Within PBEsol on HSE06 geometries, the complex formed by magnesium replacing silicon and oxygen replacing nitrogen in β-silicon nitride (charge 0, spin 1/2, on the N site with 3 Si at a mean 1.74 Å, about C1 symmetry, nucleus: Si with 4 N at 1.73 to 1.74 Å, 3.34 Å from the atom with the most spin) (remark: the isotropic part lacks core polarization) is found to have an isotropic HFCC of ²⁹Si of 4.29 MHz and an anisotropic part b of the silicon-29 hyperfine interaction (where A∥ = a + 2b) of -0.39 MHz. Within r2SCAN on HSE06 geometries, the complex formed by a tin substitutional and an interstitial hydrogen atom in c-silicon (charge 0, spin 1/2, about C3v symmetry, nucleus: Si with 4 Si at 2.34 to 2.37 Å and 1 H at 2.49 Å, 5.85 Å from the atom with the most spin, mean of 3 alike) (remark: this charge is never the stable one; sensitive to the k-mesh; the isotropic part lacks core polarization) is found to have an isotropic HFCC of ²⁹Si of -5.10 MHz and an anisotropic part b of the silicon-29 hyperfine interaction (where A∥ = a + 2b) of -3.35 MHz. The complex formed by arsenic replacing silicon and a silicon vacancy in 4H-silicon carbide (4H polytype, charge -2, spin 1/2, on the quasi-cubic site of Si and the quasi-cubic site of Si, about C1 symmetry, nucleus: Si with 4 C at 1.83 to 1.91 Å, 1.83 Å from the atom with the most spin) was studied in PBEsol on HSE06 geometries (remark: the isotropic part lacks core polarization), where its isotropic HFCC of ²⁹Si equals 21.0 MHz and its anisotropic part b of the silicon-29 hyperfine interaction (where A∥ = a + 2b) equals 0.31 MHz. An interstitial boron atom in alpha-quartz silica (space group P3221) (charge +2, spin 1/2, about C1 symmetry, nucleus: Si with 4 O at 1.58 to 1.77 Å, 2.86 Å from the atom with the most spin) was studied in DD-PBE0 on HSE06 geometries (remark: this charge is never the stable one; the isotropic part lacks core polarization), where its isotropic HFCC of ²⁹Si equals -39.1 MHz and its anisotropic part b of the silicon-29 hyperfine interaction (where A∥ = a + 2b) equals -2.53 MHz.